First-principles data

* TiSi2 (titanium disilicide) (Fddd), C_i, in equilibrium with CH4 and H2 at 1 bar each, compound phases excluded: RPBE on rescaled r2SCAN geometries (remark: not checked against measurements) log10 of the solubility in C atoms per host atom (100 °C) -35.6, log10 of the solubility in C atoms per host atom (400 °C) -17.4, log10 of the solubility in C atoms per host atom (800 °C) -8.7
* Ni2Si (dinickel silicide) (Pnma), C_i, in equilibrium with CH4 and H2 at 1 bar each, compound phases excluded: r2SCAN+rVV10 on rescaled r2SCAN geometries (remark: not checked against measurements) log10 of the solubility in C atoms per host atom (100 °C) -45.0, log10 of the solubility in C atoms per host atom (400 °C) -22.9, log10 of the solubility in C atoms per host atom (800 °C) -12.4